{"compound": "WSi2C3", "space_group": "I-4m2", "method": "hybrid DFT (HSE06)", "density of states within about 0.2 eV of the Fermi energy [states/eV per atom]": 0.400}
{"compound": "CoCuInBi", "space_group": "Pmc21", "method": "WC", "density of states within about 0.2 eV of the Fermi energy [states/eV per atom]": 0.740}
{"compound": "(100)-oriented NbW2Mo4 surface", "space_group": "I4mm", "system": "t_film = 7.9 Å", "method": "DFT (r2SCAN)", "density of states within about 0.2 eV of the Fermi energy [states/eV per atom]": 1.042}
{"compound": "AgCuSb", "space_group": "P4/nmm", "method": "DFT-PBEsol", "density of states within about 0.2 eV of the Fermi energy [states/eV per atom]": 0.323, "Voigt–Reuss–Hill shear modulus [GPa]": 22.05, "Young's modulus (Voigt–Reuss–Hill average) [GPa]": 61.42, "c11 [GPa]": 130.6, "c12 [GPa]": 66.61, "c13 [GPa]": 77.04}
{"compound": "(11-20)-oriented ScPdGa surface", "space_group": "P-6m2", "system": "t_film = 13.1 Å", "method": "r2SCAN-L", "density of states within about 0.2 eV of the Fermi energy [states/eV per atom]": 0.670}
{"compound": "(010)-oriented Ru3Pt2Ni surface", "space_group": "Cm", "system": "t_film = 5.4 Å", "method": "DFT (r2SCAN)", "density of states within about 0.2 eV of the Fermi energy [states/eV per atom]": 1.101, "degree of spin polarisation around E_F [%]": -2.34, "largest atomic spin magnetic moment [μ_B]": 1.517}
{"compound": "LaPd4Ge2", "space_group": "P42/mnm", "system": "(001) surface, 9.8 Å film", "method": "hybrid DFT (HSE06)", "density of states within about 0.2 eV of the Fermi energy [states/eV per atom]": 0.541}
{"compound": "(110)-oriented HfTa3WC5 surface", "space_group": "I4mm", "system": "t_film = 8.9 Å", "method": "DFT-PBEsol", "density of states within about 0.2 eV of the Fermi energy [states/eV per atom]": 0.340}
{"compound": "CoPdP", "space_group": "P4/nmm", "method": "DFT-PBEsol", "density of states within about 0.2 eV of the Fermi energy [states/eV per atom]": 0.252}
{"compound": "Ca2Fe2Ge2N", "space_group": "C2/m", "method": "DFT-PBEsol", "density of states within about 0.2 eV of the Fermi energy [states/eV per atom]": 0.478, "Voigt–Reuss–Hill shear modulus [GPa]": 57.97, "Young's modulus (Voigt–Reuss–Hill average) [GPa]": 143.0, "Poisson's ratio (Voigt–Reuss–Hill average)": 0.233, "polycrystalline longitudinal elastic wave velocity v_l [km/s]": 5.641, "transverse acoustic velocity v_T in polycrystalline form [km/s]": 3.327}
{"compound": "(110)-oriented Hf2MnRh surface", "space_group": "Fm-3m", "system": "t_film = 6.7 Å", "method": "hybrid DFT (HSE06)", "density of states within about 0.2 eV of the Fermi energy [states/eV per atom]": 0.465, "degree of spin polarisation around E_F [%]": -15.44, "largest atomic spin magnetic moment [μ_B]": 3.955}
{"compound": "(001)-oriented WP4 surface", "space_group": "C2/c", "system": "t_film = 8.1 Å", "method": "DFT-PBEsol", "density of states within about 0.2 eV of the Fermi energy [states/eV per atom]": 0.417}